Computed values

Task: estimate the r2SCAN result for a neutral vacancy on the O sublattice in Ti₇W₆O₃₀ [P3] (O-rich).
Answer: formation energy 4.72 eV

Task: estimate the r2SCAN result for a neutral vacancy on the Ga sublattice in chalcopyrite lithium gallium telluride (Ga-rich).
Answer: formation energy 3.21 eV

Q: What does r2SCAN give for a neutral vacancy on the Zn sublattice in Ca₄PtZn₃ [Pmm2] (Zn-rich)?
A: The formation energy is 0.81 eV.

Q: What does r2SCAN+rVV10 give for a neutral vacancy on the Ge sublattice in LiGeTe₂ [P1̄] (Ge-rich)?
A: The formation energy is 1.15 eV.

Task: estimate the r2SCAN result for a neutral vacancy on the Ga sublattice in Zr₄GaC₃ [P6₃/mmc] (Ga-rich).
Answer: formation energy 2.49 eV

Task: estimate the r2SCAN result for a neutral vacancy on the O sublattice in strontium arsenate [R3̄m] (O-rich).
Answer: formation energy 2.93 eV

Task: estimate the r2SCAN result for a neutral vacancy on the N sublattice in Mg₂SnGeN₄ [Pmn2₁] (N-rich).
Answer: formation energy 2.63 eV

Q: What does r2SCAN give for a neutral vacancy on the Mn sublattice in MnCo₈ [I4/mmm] (Mn-rich)?
A: The formation energy is 2.07 eV.

Task: estimate the r2SCAN+U result for a neutral vacancy on the Mn sublattice in cesium hexafluoromanganate(IV) [Fm3̄m] (Mn-rich).
Answer: formation energy 15.00 eV

Task: estimate the r2SCAN result for a neutral vacancy on the O sublattice in Sr₇CaMn₄Fe₄O₂₄ [R3m] (O-rich).
Answer: formation energy 1.01 eV

Task: estimate the r2SCAN+U result for a neutral vacancy on the vanadium sublattice in Fe₃CrV₄O₁₆ [C2] (V-rich).
Answer: formation energy 10.16 eV

Task: estimate the r2SCAN+rVV10 result for a neutral vacancy on the Sb sublattice in AgSbBr₄ [P2/c] (Sb-rich).
Answer: formation energy 3.27 eV

Task: estimate the r2SCAN result for a neutral vacancy on the Ca sublattice in Ca₂HfO₄ [Pbam] (Ca-rich).
Answer: formation energy 9.44 eV

Q: What does HSEsol give for a neutral O vacancy in Na2SiO3 [Cmc21] (O-rich)?
A: The formation energy is 5.88 eV.

Q: What does r2SCAN+rVV10 give for a neutral vacancy on the Hg sublattice in MgHgSe₂ [Pmn2₁] (Hg-rich)?
A: The formation energy is 2.29 eV.

Q: What does r2SCAN+rVV10 give for a neutral Si vacancy in Ag2CdSiTe4 [I-4] (Si-rich)?
A: The formation energy is 2.24 eV.

Q: What does r2SCAN give for a neutral Zn vacancy in GdPt2Zn3 [P6/mmm] (Zn-rich)?
A: The formation energy is 1.40 eV.

Q: What does r2SCAN give for a neutral vacancy on the O sublattice in 2H delafossite cuprous aluminate (O-rich)?
A: The formation energy is 6.14 eV.

Task: estimate the r2SCAN+rVV10 result for a neutral vacancy on the Cd sublattice in BeCdSn₂P₄ [I4̄] (Cd-rich).
Answer: formation energy 3.00 eV

Task: estimate the r2SCAN result for a neutral vacancy on the N sublattice in ZnAl₂GeN₄ [Pc] (N-rich).
Answer: formation energy 4.55 eV

Task: estimate the r2SCAN result for a neutral vacancy on the O sublattice in BaSr₃Sn₄O₁₂ [Pm] (O-rich).
Answer: formation energy 4.53 eV

Q: What does r2SCAN give for a neutral vacancy on the Fe sublattice in Fe₃Ir₅ [Cmmm] (Fe-rich)?
A: The formation energy is 2.25 eV.

Q: What does r2SCAN+rVV10 give for a neutral vacancy on the Ag sublattice in AgScTe₂ [P4̄2₁m] (Ag-rich)?
A: The formation energy is 0.20 eV.

Q: What does r2SCAN give for a neutral N vacancy in V3GaN [Cmcm] (N-rich)?
A: The formation energy is 3.49 eV.